First-principles data

r²SCAN gives an H atom (neighbours In at 1.90 Å (which has 5 O), Zn at 1.92 Å (4 O); nearest O at 2.67 and 2.79 Å) at interstitial H (charge -1; as H on metal; nearest metals In at 1.9 Å, Zn at 1.9 Å, Zn at 2.5 Å, In at 3.2 Å and In at 3.3 Å) in a-InGaZnO4 obtained at a quenching rate of 3 K ps⁻¹ (remark: such values missed their lab check, which had only other elements; a learned potential made the glass; usually not the lowest form at this charge; includes a lasting rearrangement of the glass) a ²H QCC (C_Q) of 0.045 MHz and an EFG asymmetry parameter η of 0.25.